crystal; space group; system; method; remark; WF [eV]
1T-LiTiS2; -; (10-10)-oriented surface, 8.8 Å slab; DFT-PBE; -; 4.72
tetragonal LaNiSi; No. 109; (110)-oriented surface, 7.3 Å slab; DFT-PBEsol; -; 3.43
HfNbS4; -; neutral vacancy on the S sublattice (next to 2 Hf and 1 Nb) in a sheet, supercell of 36 atoms at an in-plane biaxial strain of +1%; DFT (LDA); doubtful; 5.65
trigonal PtPI; No. 156; atomically thin sheet, thickness of 2 layers; DFT (LDA); doubtful; 4.25
orthorhombic PtPdGe2; No. 31; (100)-oriented surface, 5.5 Å slab; DFT-PBE; -; 4.41
RuNiAl2; P4/mmm; (110) surface, 4.2 Å film; DFT-PBE; -; 4.75
rhombohedral Ni3Au2; No. 166; (10-11)-oriented surface, 7.0 Å slab; DFT-PBEsol; -; 5.13
6R-CaSi2; No. 166; (11-20)-oriented surface, 5.8 Å slab; DFT-PBE; -; 3.62
1T-TiSe2; No. 164; atomically thin sheet, 1L nanosheet; PBE+D3(BJ); -; 5.28
monoclinic MoCrSiGe; No. 4; (001)-oriented surface, 9.7 Å slab; DFT-PBE; -; 4.21
orthorhombic ordered Zr0.5Ti0.5Si; No. 31; (100)-oriented surface, 3.7 Å slab; DFT (LDA); -; 4.25
orthorhombic AgCuAu2Sn2; No. 71; (100)-oriented surface, 4.1 Å slab; PW91; -; 4.04